Computed values

PdPtSe2 in P42/m by r2SCAN → magnetic moment per atom 0.00 μ_B/atom